{"compound": "Ca3YPt4", "space_group": "I4/mmm", "method": "RPBE", "remark": "−2.25 eV on another face", "RPBE adsorption energy of S [eV]": -1.84}
{"compound": "AlPd4Si", "space_group": "Pmc2_1, orthorhombic", "system": "slab: large", "method": "RPBE", "remark": "−0.80 eV on another face", "RPBE adsorption energy of S [eV]": -1.307}
{"compound": "D8₈ Mn5Si3", "system": "(10-12) slab, slab: large", "method": "RPBE", "RPBE adsorption energy of S [eV]": -1.66}
{"compound": "ZnNi4Sc", "space_group": "F-43m, cubic", "system": "(331) slab, slab: large", "method": "RPBE", "RPBE adsorption energy of S [eV]": -2.432}
{"compound": "FeCo6Ge", "space_group": "P-6m2", "system": "(0001) surface, slab: large", "method": "RPBE", "RPBE adsorption energy of S [eV]": -1.79}
{"compound": "Pt3Ge2", "space_group": "Pnma, orthorhombic", "method": "RPBE", "remark": "−0.13 eV on another face", "RPBE adsorption energy of S [eV]": -0.426}
{"compound": "Ir3GdB2", "space_group": "P6/mmm, hexagonal", "system": "(10-10) slab, slab: large", "method": "RPBE", "remark": "relaxed again to a c axis 7% longer than its try's", "RPBE adsorption energy of S [eV]": -2.88}
{"compound": "Rh2CuO4", "space_group": "I4_1/amd, tetragonal", "system": "(101) slab, slab: large", "method": "RPBE", "remark": "relaxed again into space group Fd-3m", "RPBE adsorption energy of S [eV]": -0.41}